Calculations on a neutral O vacancy (site 3 of 4) in Re2MoO9 (Cmmm) (24-atom cell, from the pure elements) with PBEsol (remark: doubtful) yield a formation energy E_f of 3.44 eV.
Calculations on neutral copper on the gold site (CuAu) in Ni4AuCuSn2 (R-3m) (relative to the pure elements, supercell of 32 atoms) with PBE (remark: doubtful: it includes the strain energy of another functional's geometry) yield a formation energy E_f of -0.40 eV.